Computed values

FePtO<sub>4</sub> (iron platinum oxide) (I4<sub>1</sub>md) | r²SCAN+U | net magnetization 0.18 T | spin polarization P at the Fermi energy -84 %
Ca<sub>3</sub>ScTe<sub>4</sub> (calcium scandium telluride) (Cmmm) | r²SCAN+rVV10 | net magnetization 0.011 T | spin polarization P at the Fermi energy 14 %
KCdC<sub>2</sub>O<sub>6</sub> (C2/c) | DFT-r2SCAN | net magnetization 0.084 T | spin polarization P at the Fermi energy -100 %
Cs2Mn3CrF12 (R-3m) | r²SCAN+U | net magnetization 0.67 T | spin polarization P at the Fermi energy 100 %